Task: estimate the r²SCAN + SOC result for electrons in Zr3Al4C6 in R-3m (remark: The undoped crystal's own electrons and holes change the coefficient by 10 μV/K or more up to 10²¹ per cm³ at 300 K, up to 10²¹ at 600 K and up to 10²¹ at 900 K, and the second set's often at heavier doping and lower temperature too. Those values, of which some even have their sign reversed, hang on the overlap, and on giving electrons and holes the same relaxation time. r2SCAN can close a real gap. HSE06 gives these bands no gap).
Answer: Seebeck coefficient at 900 K (doping 1e+20 per cm³) 4 μV/K

Task: estimate the r2SCAN result for Ce2H4Se in R-3m, rhombohedral.
Answer: gap slope with pressure -29.2 meV/GPa, theoretical gap slope with log volume 2.09 eV, theoretical least direct gap slope with log volume 2.75 eV, log moment slope with log volume 0.08 and hydrostatic bulk modulus 71.8 GPa

Task: estimate the r²SCAN + SOC result for Co2NiGe in P4/mmm, tetragonal.
Answer: magnetic anisotropy constant -1.59 MJ/m³ and magnetic anisotropy energy -0.23 meV per magnetic atom

Task: estimate the r²SCAN+rVV10 result for K2MgSnTe4 in I-42m, tetragonal.
Answer: rms displacement along one axis at 298 K (K) 0.158 Å, rms displacement along one axis at 298 K (Mg) 0.141 Å, rms displacement along one axis at 298 K (Sn) 0.119 Å and rms displacement along one axis at 298 K (Te) 0.127 Å

Q: What does r²SCAN + SOC give for barium gadolinium niobate double perovskite in I4/m, tetragonal?
A: The magnetic anisotropy constant is -0.016 MJ/m³ and the magnetic anisotropy energy is -0.015 meV per magnetic atom.

Q: What does r²SCAN+rVV10 give for cubic FeCo(110) on top of tetragonal Pb2ZrTiO6(100) [perovskite (110)]?
A: The interface dipole is 2.01 eV.

Task: estimate the r²SCAN + SOC result for Hf2FeCo in P4/mmm, tetragonal.
Answer: magnetic anisotropy constant 0.16 MJ/m³ and magnetic anisotropy energy 0.031 meV per magnetic atom

Q: What does r²SCAN with HSE06 band edges give for Nb on Hf's site in Hf3ZrO8 in P-1 (site 2i at 0.22 0.21 0.98) (remark: further charges may be stable)?
A: The classical barrier to nonradiative capture (hole capture at charge 0) is 2.91 eV.

Task: estimate the r2SCAN result for CrNi5Pt2 in Pbam, orthorhombic.
Answer: magnetisation 0.47 T and spin polarisation at Fermi level -52 %

Task: estimate the r2SCAN result for Fe3Au2 in I4/mmm, tetragonal.
Answer: field gradient Vzz (Au) -5.34 ×10²¹ V/m², field gradient's asymmetry (Au) 0.11, quadrupole coupling size (Au) 70.6 MHz and highest NQR line (Au) 35.4 MHz

Task: estimate the r2SCAN result for amorphous Fe-Y-Si-B alloy (25 at.% Y, 8 at.% Si and 7 at.% B, balance Fe) (remark: a learned potential made the glass; the density missed its lab check).
Answer: mean coordination by solid-angle shells 11.585 and mean bond length by solid-angle shells 2.792 Å

Task: estimate the r2SCAN result for Ba5Au2Zn in I4/mcm, tetragonal.
Answer: field gradient Vzz (Au) -10.2 ×10²¹ V/m², field gradient's asymmetry (Au) 0.99, quadrupole coupling size (Au) 135 MHz, highest NQR line (Au) 77.7 MHz and field gradient Vzz (Zn) -1.77 ×10²¹ V/m²

Q: What does r2SCAN give for V2Ru3Ir3 in P-6m2, hexagonal?
A: The quadrupole coupling size (Ir) is 83.0 MHz and the highest NQR line (Ir) is 41.8 MHz.

Q: What does r2SCAN give for the 193Ir Mössbauer spectrum of Y2RhIrGa2 in Pmc2_1, orthorhombic?
A: The quadrupole splitting (Ir) is 1.70 mm/s, the field gradient Vzz (Ir) is 10.9 ×10²¹ V/m² and the field gradient's asymmetry (Ir) is 0.23.

Q: What does r2SCAN give for the 193Ir Mössbauer spectrum of BaIrZn2 in Cmcm, orthorhombic?
A: The quadrupole splitting (Ir) is 3.42 mm/s, the field gradient Vzz (Ir) is 22.1 ×10²¹ V/m² and the field gradient's asymmetry (Ir) is 0.17.

Q: What does r²SCAN + SOC give for YAlIrO6 in P-31c, trigonal?
A: The magnetic anisotropy energy is 8.0 meV per magnetic atom.